At the transition-state theory on HSE06-D3(BJ)//r²SCAN+rVV10 with a CCSD(T) cluster correction level, the reaction GeCl2(g) + Cl* → GeCl3* (insertion in a surface bond) at a surface Si atom on Cl-covered Si(001)-2×1 (2.36 nm² cell) (remark: not checked against measurements) shows a log10(r/s⁻¹) per free site from the gas at 1 Torr and 400 °C of -4.7, a log10(r/s⁻¹) per free site from the gas at 1 Torr and 600 °C of -3.3, a log10(r/s⁻¹) per free site from the gas at 1 Torr and 800 °C of -2.4, a log10(r/s⁻¹) per free site from the gas at 1 Torr and 1000 °C of -1.8, a log10(k/s⁻¹) from the adsorbed state at 400 °C of 3.8 and a log10(k/s⁻¹) from the adsorbed state at 600 °C of 5.6.